{"compound": "YCuSi2", "space_group": "C2/m", "system": "(001) surface", "method": "r²SCAN", "work function [eV]": 3.95}
{"compound": "Mn3As", "space_group": "No. 63", "system": "(010) face", "method": "r²SCAN", "work function [eV]": 4.16}
{"compound": "anti-ThCr2Si2-type Er2BiO2", "space_group": "I4/mmm", "system": "(101) surface", "method": "r²SCAN", "work function [eV]": 4.01}
{"compound": "Sm3NiSi2", "space_group": "Pnma", "system": "(001) surface, no spin", "method": "GGA-PBEsol", "work function [eV]": 3.31}
{"compound": "Fe2NiB", "space_group": "Pnma", "system": "(101) surface", "method": "r²SCAN", "work function [eV]": 4.55}
{"compound": "La3Bi2Se", "space_group": "No. 164", "system": "(10-12) face", "method": "GGA-PBEsol", "work function [eV]": 3.30}
{"compound": "L12 VIr3", "system": "(111) face", "method": "r²SCAN", "work function [eV]": 5.41}
{"compound": "Cu8As", "space_group": "No. 139", "system": "(112) face", "method": "r²SCAN", "work function [eV]": 4.64}
{"compound": "CaPtP", "space_group": "No. 26", "system": "(100) face", "method": "r²SCAN+rVV10", "work function [eV]": 2.22}
{"compound": "Ba2Rh2Sn", "space_group": "No. 15", "system": "(11-1) face", "method": "r²SCAN+rVV10", "work function [eV]": 2.54}
{"compound": "Mn6AlSi", "space_group": "No. 12", "system": "(31-2) face", "method": "r²SCAN", "work function [eV]": 4.43}
{"compound": "Li5Mg2Ag5", "space_group": "No. 12", "system": "(11-1) face", "method": "r²SCAN", "work function [eV]": 3.28}
{"compound": "VMo3", "space_group": "No. 225", "system": "(111) face", "method": "r²SCAN", "work function [eV]": 3.94}
{"compound": "BaMg10Ag2", "space_group": "Fmmm", "system": "(021) surface", "method": "r²SCAN", "work function [eV]": 3.51}
{"compound": "Pd4Cu3", "space_group": "No. 12", "system": "(110) face", "method": "r²SCAN", "work function [eV]": 4.78}
{"compound": "In3Se2", "space_group": "No. 166", "system": "(01-18) face", "method": "r²SCAN+rVV10", "work function [eV]": 4.25}